Formula, Case, Theory, Remark, Result
a-SiO2 (4.1 OH/nm²), "band of the Si-O stretch of O bonded to Hf and Si (mixed with the symmetric Hf-O stretch of O bonded to Hf and Si; motion of the slab's own bonds; the highest in wavenumber of 3 such; one mode per cell) at the reacting site after the step O-H* + (O)2HfCl2* → (O)3HfCl* + HCl (earlier: HfCl4 binds at O-H and loses Cl as HCl, then the grafted group loses Cl as HCl to another O-H), 1.5 nm² cell", r²SCAN+rVV10, "not checked against measurements; one small patch, and a learned potential made the glass; the product may have lower forms", per-cell infrared absorption intensity for light polarized normal to the surface 380 km/mol
H-terminated Si(110) (apart from the reaction site), "band of the bend of SiH bonded to three Si (2 modes per cell) at the reacting site after the step GeH4(g) → GeH3* + H* (at two bonded surface atoms (bare Si and bare Si)), 1.3 nm² cell", PBEsol, "not checked against measurements; the product may have lower forms; rough, from few k-points", IR intensity per cell summed over both in-plane directions 530 km/mol